compound, system, theory, mean Bader charge of Si [e], mean Bader charge of Hf [e], mean Bader charge of Zr [e], mean Bader charge of Ce [e], mean Bader charge of O [e]
antipolar o-Hf0.5Zr0.5O2 (Pbca) with 6.25% of cation sites occupied by Si and 6.25% by Ce, "relaxed lattice parameters and positions (zero stress), one Hf14Zr14Si2Ce2O64 SQS, no configurational averaging", r²SCAN+rVV10, 3.27, 2.73, 2.69, 2.41, -1.36